rhombohedral BaTiO3 (R3m), Si on O's site; DFT (r2SCAN) (remark: this charge state isn't settled); Si–Ti nearest-neighbour bond length for charge -2: 2.24 Å; off-center distance of the Si dopant, charge state -2: 0.06 Å